Calculated properties

Ag-Cd compound AgCd, (112̄0) thin film, roughly 8 angstroms thick
functional: revPBE
remark: doubtful
D(E) averaged from about 0.2 eV below to about 0.2 eV above E_F: 0.457 states/eV per atom

Cd-Zn compound CdZn (#187), (112̄0) slab, 7.3 Å thick film
functional: PW91
D(E) averaged from about 0.2 eV below to about 0.2 eV above E_F: 0.448 states/eV per atom

W₃Ge₂Si₄(100) surface (#42), 9.2 Å thick film
functional: DFT (PBEsol)
D(E) averaged from about 0.2 eV below to about 0.2 eV above E_F: 0.577 states/eV per atom

CoPtNi (Imm2)
functional: optB88-vdW
D(E) averaged from about 0.2 eV below to about 0.2 eV above E_F: 0.948 states/eV per atom
mean magnitude of the group velocity on the Fermi surface: 3.202 10⁵ m/s
spin polarization P close to the Fermi level: -60.88 %
maximum local spin moment: 1.765 μB

CrMoCN(112̄0) surface (#156), 4.2 Å thick film
functional: DFT (LDA)
remark: doubtful
D(E) averaged from about 0.2 eV below to about 0.2 eV above E_F: 0.617 states/eV per atom

Ti-Ni-Al compound TiNi₂Al (#225)
functional: DFT (LDA)
D(E) averaged from about 0.2 eV below to about 0.2 eV above E_F: 0.881 states/eV per atom
mean magnitude of the group velocity on the Fermi surface: 3.013 10⁵ m/s

Mo-Re compound Mo₄Re (#12)
functional: optB88-vdW
D(E) averaged from about 0.2 eV below to about 0.2 eV above E_F: 0.838 states/eV per atom

MoGeSi(100) surface (#107), 11.4 Å thick film
functional: DFT (PBE)
D(E) averaged from about 0.2 eV below to about 0.2 eV above E_F: 0.585 states/eV per atom

PtNiGeSi(100) surface (#31), 7.0 Å thick film
functional: DFT (PBEsol)
D(E) averaged from about 0.2 eV below to about 0.2 eV above E_F: 0.467 states/eV per atom

hafnium tantalum oxide HfTa₂O₆ (#164), (101̄0) slab, 12.6 Å thick film
functional: DFT (r2SCAN)
D(E) averaged from about 0.2 eV below to about 0.2 eV above E_F: 0.355 states/eV per atom

zirconium ruthenium nickel silicide ZrRuNiSi₂ (#119), (100) slab, 7.7 Å thick film
functional: DFT (PBE)
D(E) averaged from about 0.2 eV below to about 0.2 eV above E_F: 0.763 states/eV per atom

manganese palladium germanide MnPdGe, (101̄0) thin film, roughly 10 angstroms thick
functional: DFT (PBEsol)
D(E) averaged from about 0.2 eV below to about 0.2 eV above E_F: 0.459 states/eV per atom
spin polarization P close to the Fermi level: -36.12 %
maximum local spin moment: 3.526 μB

Co2HfSi2 (I4/mmm)
functional: DFT (PBE)
D(E) averaged from about 0.2 eV below to about 0.2 eV above E_F: 0.501 states/eV per atom

HfTiSe₂Te₂ (#10), two-dimensional crystal, 2 layers thick
functional: DFT (PBE)
remark: doubtful: the k-mesh, or the interpolation on it, may be too coarse
D(E) averaged from about 0.2 eV below to about 0.2 eV above E_F: 0.258 states/eV per atom

tantalum digermanide, (0001) thin film, ca. 9 Å thick, outermost germanium exchanged for silicon
functional: DFT (PBE)
D(E) averaged from about 0.2 eV below to about 0.2 eV above E_F: 0.646 states/eV per atom

nickel monoselenide (#129), two-dimensional crystal, 2 layers thick
functional: PBE+D3(BJ)
D(E) averaged from about 0.2 eV below to about 0.2 eV above E_F: 1.229 states/eV per atom

L10 NiFe(101) surface, 8.2 Å thick film
functional: DFT (PBE)
D(E) averaged from about 0.2 eV below to about 0.2 eV above E_F: 0.900 states/eV per atom
spin polarization P close to the Fermi level: -63.91 %
maximum local spin moment: 2.831 μB

MnP-type nickel monosilicide(100) surface, 13.0 Å thick film
functional: DFT (PBEsol)
D(E) averaged from about 0.2 eV below to about 0.2 eV above E_F: 0.453 states/eV per atom

SrNi2As2 (I4/mmm), (101) surface, 11.6 Å film
functional: DFT (PBE)
D(E) averaged from about 0.2 eV below to about 0.2 eV above E_F: 0.666 states/eV per atom

HfTiGe₂Si₂(100) surface (#5), 6.6 Å thick film
functional: DFT (r2SCAN)
D(E) averaged from about 0.2 eV below to about 0.2 eV above E_F: 0.541 states/eV per atom

NbSeTe (#164), two-dimensional crystal, 3 layers thick
functional: rev-vdW-DF2
D(E) averaged from about 0.2 eV below to about 0.2 eV above E_F: 0.989 states/eV per atom

scandium monogermanide (#63)
functional: DFT (LDA)
D(E) averaged from about 0.2 eV below to about 0.2 eV above E_F: 0.531 states/eV per atom
mean magnitude of the group velocity on the Fermi surface: 4.280 10⁵ m/s

Y₂BNBr₂ (#8)
functional: DFT (LDA)
D(E) averaged from about 0.2 eV below to about 0.2 eV above E_F: 0.335 states/eV per atom

indium gallium telluride InGaTe₂ (#166)
functional: SCAN
D(E) averaged from about 0.2 eV below to about 0.2 eV above E_F: 0.403 states/eV per atom
mean magnitude of the group velocity on the Fermi surface: 9.656 10⁵ m/s

Pt₂GeSi, (100) thin film, thickness ≈ 7 Å, indexed as {110} in the underlying tetragonal cell, Ti substituted for the outermost Ge
functional: DFT (LDA)
D(E) averaged from about 0.2 eV below to about 0.2 eV above E_F: 0.534 states/eV per atom

B2 TiOs (Pm-3m)
functional: DFT (PBE)
D(E) averaged from about 0.2 eV below to about 0.2 eV above E_F: 0.214 states/eV per atom

Ti₃CN₂(010) surface (#15), 13.5 Å thick film
functional: DFT (PBEsol)
D(E) averaged from about 0.2 eV below to about 0.2 eV above E_F: 0.358 states/eV per atom

titanium molybdenum nitride TiMoN (#119), (100) slab, 6.3 Å thick film
functional: optB88-vdW
D(E) averaged from about 0.2 eV below to about 0.2 eV above E_F: 0.859 states/eV per atom

RuIrGeSi (P4mm), (110) surface, 8.2 Å film
functional: DFT (PBEsol)
D(E) averaged from about 0.2 eV below to about 0.2 eV above E_F: 0.562 states/eV per atom

ε-Cu3Sn (Pmmn), (100) surface, 8.5 Å film
functional: DFT (r2SCAN)
D(E) averaged from about 0.2 eV below to about 0.2 eV above E_F: 0.303 states/eV per atom

TiVO4 (Cmmm)
functional: DFT (PBE)
D(E) averaged from about 0.2 eV below to about 0.2 eV above E_F: 0.487 states/eV per atom
spin polarization P close to the Fermi level: 99.64 %
maximum local spin moment: 0.953 μB

ZrTiSi2 (Pmn21), (010) surface, 6.8 Å film
functional: DFT (PBEsol)
D(E) averaged from about 0.2 eV below to about 0.2 eV above E_F: 0.543 states/eV per atom